{"compound": "orthorhombic Fe₆Co₂NiSi₃", "space_group": "Imm2, #44", "method": "SevenNet-0 (machine-learned potential)", "bulk modulus [GPa]": 193}